Calculations on a single Si atom adsorbed on Nb(110) with transition-state theory on PBEsol with r²SCAN+rVV10's prefactor (remark: the same calculation in r2SCAN+rVV10 missed its lab check on barriers) yield a hopping rate per path in the easiest direction at 25 °C of 3500 s⁻¹, a hopping rate per path in the easiest direction at 100 °C of 240000 s⁻¹, a hopping rate per path in the easiest direction at 250 °C of 3e+07 s⁻¹ and a hopping rate per path in the easiest direction at 400 °C of 4.4e+08 s⁻¹.
Calculations on a C atom (in a molecule with no bond to the surface; bonded to H, 2 C and Hf; one of 10 alike) of intact adsorbed HfCp2Cl2 on β-Si3N4(0001) surface with 6.0 NH2 and 6.0 NH groups per nm² (areal coverage of 0.67 per square nanometer) with r²SCAN ΔSCF on r²SCAN+rVV10 geometries (remark: not checked against measurements) yield a core-level C 1s binding-energy shift (relative to C bonded to H, 2 C and Hf in gaseous HfCp2Cl2) of -1.40 eV, an initial-state part of the C 1s shift (relative to C bonded to H, 2 C and Hf in gaseous HfCp2Cl2) of -0.55 eV and a final-state (screening) part of the C 1s shift (relative to C bonded to H, 2 C and Hf in gaseous HfCp2Cl2) of -0.85 eV.
With harmonic transition-state theory on optB88-vdW//rev-vdW-DF2, we obtain for the elementary step CH3CH(CH3)OH* → CH3CH(CH2)OH* + H* on Mo(110) precovered with 2.3 cyclopentadienyl groups per nm² (1.75 nm² of surface per periodic cell) (remark: the same calculation in rev-vdW-DF2 missed its lab check on clean surfaces' barriers; may be too fast, as any rise to the separated fragments isn't counted) a log10 of the forward rate constant in s⁻¹ at 200 °C of 5.7, a log10 of the forward rate constant in s⁻¹ at 300 °C of 6.9 and a log10 of the forward rate constant in s⁻¹ at 400 °C of 7.8.
With r²SCAN ΔSCF on r²SCAN+rVV10 geometries, we obtain for a surface Hf atom (bonded to 6 O, and to F of the adsorbate; 3.7 Å below the adsorbate-free surface's top heavy atom) beside intact adsorbed SiF4 on amorphous HfO2 with 6.7 F per nm² (coverage 0.84 per nm²) (remark: its lab check passed, but had no case like this; one small patch, and a learned potential made the glass; the surface is metastable, as it has a lower form; its calibration, in a metal, may not carry over; a bond of the surface opens; less sure for a transition metal in a compound) a Hf 4f7/2 binding energy (referenced to the vacuum level of the adsorbate-free surface, calibrated to one measured line) of 22.29 eV.
Calculations on one impact of a neutral 50 eV Ar atom on bare (100)-oriented TiN surface (incidence along the surface normal, lateral distance 0.63 Å to an N at the top and 1.49 Å to a Ti 0.2 Å below the top, slab temperature 0 K) with r²SCAN molecular dynamics (remark: one trajectory, not a mean) yield a max. Ar depth relative to the highest host atom (positive below, negative above) of 1.00 Å, a projectile–N d_min over the whole run of 1.42 Å, a projectile–Ti d_min over the whole run of 1.64 Å, a highest recoil energy among the slab's titanium atoms of 8.34 eV and a highest recoil energy among the slab's nitrogen atoms of 8.45 eV.
With HSE06, we obtain for an interstitial H atom close to the interface between SiO2 and Si(001) (model no. 2) (0.1 Å inside the Si at interface 1, bonds to 2 Si in the +1 charge state and to 1 Si in the -1 charge state, Fermi level at Si VBM, against molecular H2) (remark: one site in one model; its depth differs with its charge; not checked against measurements) a defect formation energy in charge state +1 of 0.47 eV.
Calculations on a single Zn adatom on bare tetragonal W2N(001), of the β-Mo2N type with RPBE (remark: the same calculation in r2SCAN+rVV10 missed its lab check on metal adatoms; the surface is metastable, as it has a lower form) yield an energy change on adsorbing an isolated atom on the surface (negative if bound) of -1.073 eV.
With rev-vdW-DF2, we obtain for the band of the O-H stretch of hydrogen-bonded OH bonded to Si (2 modes per cell) at the reacting site before the step Hf-O-H* + ZnEt2 → Hf-O-ZnEt* + C2H6 (earlier: HfCl4 binds at O-H and loses Cl as HCl, then H2O replaces the grafted group's Cl with OH, releasing HCl (three times)) on (101)-oriented alpha-cristobalite SiO2 with 4.9 Q3 Si-OH surface sites per nm² (cell covering 1.6 square nanometres) an average length of the bonds undergoing the stretching vibration of 0.995 Å.
With rev-vdW-DF2 on r²SCAN+rVV10 geometries, we obtain for the reaction Si-C + CH3OH → Si-OCH3 + H-C of one molecule with one Si-C bond in H-containing amorphous SiBCN (8 at.% H, simulated as Si28B24N54C8H10) (at one Si–C bond (1.82 Å) chosen for its low-lying transition state, where the attacked Si has 3 N and 1 C neighbors and the leaving C has 1 B and 2 Si, at 106° and 133° to the bond) (remark: the same calculation in r2SCAN+rVV10 missed its lab check on reaction energies; the glass is a bond-switching model; other bonds change too; this glass's gap and easiest reactions may be those of defects; the attacked bond doesn't fully break; counted from a lower form of the glass) a reaction energy relative to the gas-phase molecule and the pristine glass (negative = exothermic) of -0.88 eV.
With RPBE//rev-vdW-DF2, we obtain for the reaction Ru(PhEt)(chd)* → Ru(chd)* + PhEt* on Ru(10-15) precovered with 5.9 O per nm² (1.69 nm² cell, PhEt: ethylbenzene, chd: 1,3-cyclohexadiene) (remark: the layer rearranges into a higher form than its reference, and a lower one may exist; the search may have missed a lower arrangement of the layer; the top lies below the separated reactants or products) a transition-state level on the energy profile, with the gas-phase reactant as zero of -0.09 eV.
Calculations on Tc_Zr in monoclinic zirconium(IV) oxide [P21/c] (charge -3, spin 1, about C1 symmetry, nucleus: Zr with 7 O at 2.13 to 2.30 Å and 1 Tc at 2.71 Å, 2.71 Å from the atom with the most spin) with HSE06 (remark: not checked against measurements; this charge is never the stable one; the ground state is unsure) yield a ⁹¹Zr quadrupole coupling constant C_Q of 27.5 MHz and an asymmetry parameter η of 0.70.
With HSE06, we obtain for the B_Mg-Ti_Mg associate in magnesium monoxide [Fm-3m] (charge +1, spin 1, about C1 symmetry, nucleus: O with 5 Mg at 2.05 to 2.13 Å and 1 Ti at 2.20 Å, 2.2 Å from the atom with the most spin) a ¹⁷O Fermi contact term of 1.05 MHz, a ¹⁷O anisotropic HFCC A_aniso (A∥ = A_iso + 2A_aniso) of 1.38 MHz, a ¹⁷O nuclear quadrupole coupling e²Qq/h of -0.43 MHz, an asymmetry parameter η of 0.53, a ∫(ρ↑ − ρ↓) dV over the atom's Voronoi cell of 0.045 electrons and a l = 1 component of the spin population in the atom's PAW sphere of 0.011 electrons.
With r²SCAN+rVV10, we obtain for cation-codoped polar orthorhombic ZrO2 containing Ca (3.12% of cation sites) and W (3.12% of cation sites) (σ = 0, Zr30CaWO64 SQS (one configuration), homogeneous P reversal through Pbcm, O anions traversing the metal planes) a mean anion shift relative to the cation sublattice of 0.703 Å and a Z* of an anion averaged over its travel of -2.02 e.
With HSE06 (partly with r²SCAN force constants) + T-matrix and Boltzmann transport, we obtain for Mo on In's site in zinc-blende InAs [F-43m] (charge +1, 2 unpaired electrons, no free-carrier scattering) (remark: the same calculation in r2SCAN missed its lab check on dopants that give free carriers; the defect's scattering is probably a little low; leaves out scattering by the defect's spin or reorientation) a phononic thermal conductivity at 300 K with 1 × 10¹⁷ defects per cubic centimeter of 27.2 W/m·K, a lattice thermal conductivity κ_L (300 K, 1e18 defects/cm³) of 27.2 W/m·K, a lattice thermal conductivity (LTC) with 1 × 10^19 defects/cm^3 at T = 300 K of 26.2 W/m·K, a 300 K lattice thermal conductivity at a defect density of 1E20 cm-3 of 20.7 W/m·K and a κ_ph (T = 300 K, n_def = 1 × 10²¹ cm⁻³) of 10.8 W/m·K.
Calculations on the Be_Ga-In_Ga associate in wurtzite gallium mononitride [P63mc] (charge -1, atom: N with 1 Be at 1.78 Å, 2 Ga at 1.92 to 1.93 Å and 1 In at 2.09 Å, 1.8 Å from the defect) with PBEsol ΔSCF on r²SCAN geometries (remark: such values missed their lab check) yield a change in nitrogen 1s binding energy from its perfect-crystal value of -0.93 eV.
With r2SCAN, we obtain for Mg on In's site next to Si on In's site in zinc-blende InP [F-43m] (charge 0, Cs symmetry, local vibrational mode: the 10th highest of 12 found about its light atoms, in a phonon gap) (remark: its lab check passed, but had no case like this; further local modes may be missing) a harmonic wavenumber of 209 cm⁻¹, an ω_harm (defect ²⁸Si → ³⁰Si) of 208 cm⁻¹ and a harmonic mode frequency ω (defect Mg as ²⁶Mg instead of ²⁴Mg) of 209 cm⁻¹.
With RPBE//rev-vdW-DF2, we obtain for the reaction RuF* → Ru* + F* on Ru/Si-terminated CsCl-type RuSi(110) precovered with 4.1 F per nm² (0.97 nm² of surface per periodic cell) (remark: the surface itself rearranges) a forward barrier E_a,fwd, referenced to the adsorbed reactant of 1.03 eV, an activation energy of the reverse reaction from the separately adsorbed products of 0.75 eV and a transition-state destabilisation relative to the clean surface, both energies referenced to the gas (positive = less stable) of 0.17 eV.
With binary-encounter-Bethe (BEB) theory on G0W0 levels//ωB97X-D3(BJ), we obtain for gaseous Ta(NMe2)4 (name: tetrakis(dimethylamido)tantalum) (remark: not checked against measurements) an ionization rate constant K_iz for Maxwellian electrons at T_e = 2 eV of 3.4e-15 m³/s, an ionization rate constant K_iz for Maxwellian electrons at T_e = 3 eV of 1.6e-14 m³/s, an ionization rate constant K_iz for Maxwellian electrons at T_e = 5 eV of 7.5e-14 m³/s and an ionization rate constant K_iz for Maxwellian electrons at T_e = 10 eV of 3.3e-13 m³/s.
Calculations on an intact Si–O bond near the interface of amorphous SiO2 on a β-Ga2O3(-201) substrate (1.7 Å into the amorphous SiO2 from interface 1, total charge 0, reaction: Si-O + H2 → Si-H + H-O) with r²SCAN + harmonic transition-state theory (remark: one path at one site in one model; the bonds that change differ from those named; an end point may not be fully relaxed; more than one step, with one saddle converged; the reactants have a lower arrangement; only H's modes are counted; no tunnelling; not checked against measurements) yield a factor by which the forward reaction is faster with hydrogen than with deuterium at 125 °C of 1.6 and a factor by which the forward reaction is faster with hydrogen than with deuterium at 400 °C of 1.8.
Calculations on one H atom captured by the Nb monovacancy in niobium disilicide [P6222] with PBEsol on rescaled r²SCAN geometries (remark: not checked against measurements) yield a log10 of the vacancy concentration per host atom required to trap 50% of the H at 100 °C of -7.3, a log10 of the vacancy concentration per host atom required to trap 50% of the H at 400 °C of -4.4 and a log10 of the vacancy concentration per host atom required to trap 50% of the H at 800 °C of -3.1.
With PBE0-D3(BJ)/SMD//B3LYP-D4, we obtain for Si–H oxidation in SiH2(SiH3)–H (Si cluster model) by CH3CO3H(aq) (etchant conc. 1 M, single-step oxidation, 3 added explicit H₂O) (remark: this method missed its lab check) a Gibbs free energy of association of the separated reactants into the reactant complex at 25 °C of 23.6 kJ/mol, a G_TS − G_reactants (separated reactants) for forming Si-O and H-O, breaking Si-H and O-O and transferring H, at 25 °C of 123.3 kJ/mol and a G(product complex) − G(separated reactants) at 25 °C of -389.6 kJ/mol.
Calculations on K_Ru in RuTi [Pm-3m] with r2SCAN yield a Bader charge on K of 0.37 e, a K site moment, m(K) of 0 μ_B, a defect relaxation volume of 10.6 Å³, a minimum K-Ti distance of 2.74 Å and a minimum K-Ru distance of 3.11 Å.
With r2SCAN, we obtain for interstitial O near the interface of amorphous Al2O3 on β-Ga2O3(-201) (0.7 Å into the β-Ga2O3 from interface 1, bonded to 3 Ga at charge +1, bonded to 3 Ga at charge -2, Fermi level at the VBM of β-Ga2O3, against O2 molecules) (remark: one site in one model; its depth differs with its charge; not checked against measurements) a defect formation energy in charge state -1 of 4.53 eV.
Calculations on N_O point defect close to the interface of amorphous HfO2 on amorphous In3GaZn2O8 (within non-crystalline In3GaZn2O8, 0.5 Å from interface no. 1) with TASK (remark: one site in one model; a metastable level in HSE06; the glass itself may hold the carrier; includes a wider rearrangement of the stack; the same calculation in HSE06 missed its lab check) yield a trap energy E_T − E_V for the +3/+2 transition, with respect to the a-In3GaZn2O8 valence band of 1.53 eV and a trap energy E_T − E_V for the +2/+1 transition, with respect to the a-In3GaZn2O8 valence band of 0.71 eV.
With r²SCAN with half a core hole, we obtain for an O atom (neighbours In at 2.12 Å (which has 5 O), In at 2.17 Å (5 O), In at 2.22 Å (6 O)) in a-InZnO (In:Zn = 5:1) (quenched structure 6, no defects, broadening of 1 eV, energy axis shifted so the ZnO peak matches experiment) (remark: such values missed their lab check; a learned potential made the glass) a rising-edge energy at 0.25 Mb in the O K-edge absorption spectrum of 531.13 eV, an absorption-weighted mean photon energy ⟨E⟩ at the O K edge from 528 to 548 eV of 537.86 eV, a photon energy of the 1st of 2 absorption maxima at the oxygen K edge of 533.3 eV and an energy of the 2nd of 2 peaks in the O K-edge XANES of 538.9 eV.
With transition-state theory with Eckart tunneling on ωB97M-V//ωB97X-D3(BJ), we obtain for the gas-phase formation of SiCl2(NH2)2 and HCl from SiCl3NH2 and NH3 by protonolysis (remark: this method missed its lab check on rates) a base-10 logarithm of the high-pressure-limit probability of reaction per collision at 100 °C of -10.1, a base-10 logarithm of the high-pressure-limit probability of reaction per collision at 200 °C of -9.0, a base-10 logarithm of the high-pressure-limit probability of reaction per collision at 300 °C of -8.3 and a base-10 logarithm of the high-pressure-limit probability of reaction per collision at 400 °C of -7.8.
With r²SCAN-D4//ωB97X-D3(BJ), we obtain for the gas-phase protolysis Ir(CH2CHCHCH2)Cp + HCl → Ir(CH2CHCHCH2)Cl + CpH (remark: the same calculation in ωB97M-V missed its lab check on transition metals' reaction enthalpies) a 298 K reaction enthalpy of 94.5 kJ/mol.
Calculations on Cr on Ti's site in rutile TiO2 [P42/mnm] (net spin 2 μB at charge 0 and 3 μB at charge -1) with HSE06 (remark: depends on the cell's size; such barriers missed their lab check, and real ones can be far lower) yield a classical barrier for electron capture at charge state 0 (configuration-coordinate diagram) of 0.40 eV and a Marcus barrier height for electron trapping at the defect with charge 0 of 0.46 eV.
With r2SCAN, we obtain for a Zn atom (bonded to 5 O; 2.48 Å from the defect) at interstitial H (charge -1; as a hydroxyl; nearest metals Zn at 2.5 Å, In at 2.8 Å, Zn at 2.9 Å, Zn at 3.1 Å and In at 3.1 Å) in a-InZnO (In:Zn = 1:2) (remark: not checked against measurements; a learned potential made the glass; it may ionize in a larger cell; metals trap two of the electrons, and in HSE06 such forms are almost never as stable as charge +1; without the cell's charged background, about 0.2 eV higher per unit of positive charge; with the core hole its sign may differ) an initial-state Zn 1s core-level binding energy shift relative to the Zn average in the defect-free film of -0.46 eV and an initial-state chemical shift of the Zn 1s XPS binding energy from the same atom's defect-free value of 0.10 eV.
With optB88-vdW on rev-vdW-DF2 geometries, we obtain for an ordered monolayer of the thiol C6H6S (R-SH → RS* + ½ H2, R = phenyl) on pristine (111) facet of Ir (remark: not checked against measurements; a thicker slab probably binds a little more strongly; a small difference, which magnifies errors) a differential reaction energy per molecule from 3.93 to 4.49 molecules/nm² (negative = favorable) of -0.4 eV and a differential reaction energy per molecule from 4.49 to 5.24 molecules/nm² (negative = favorable) of -0.5 eV.
With r²SCAN + T-matrix and Boltzmann transport, we obtain for Cr on Al's site in wurtzite AlN [P63mc] (charge -1, 4 unpaired electrons, no free-carrier scattering, 1e20 defects/cm³) (remark: this method missed its lab check on dopants that give free carriers; leaves out scattering by the defect's spin or reorientation) an avg. phonon-defect scattering rate (ΔM only, f = 2 THz) of 0.11 ns⁻¹, an avg. phonon-defect scattering rate (ΔM only, f = 3 THz) of 0.63 ns⁻¹, an avg. phonon-defect scattering rate (ΔM only, f = 4 THz) of 2.6 ns⁻¹, an avg. phonon-defect scattering rate (ΔM only, f = 6 THz) of 35 ns⁻¹, an avg. phonon-defect scattering rate (ΔM only, f = 8 THz) of 49 ns⁻¹ and an avg. phonon-defect scattering rate (ΔM only, f = 12 THz) of 37 ns⁻¹.
With HSE06-D3(BJ)//r²SCAN+rVV10, we obtain for a neutral Si atom on As's site in clean InAs(110) (1.57 nm² cell) (remark: r2SCAN+rVV10 missed its lab check; its electronic state is in doubt) a surface segregation energy referenced to layer 6, negative if favored of -0.32 eV, an E_seg(6→2), negative = favourable of -0.08 eV, a 6th-to-3rd-layer segregation energy, negative when segregation is favoured of -0.01 eV and an energy change on moving the atom from the sixth to the fourth layer of -0.03 eV.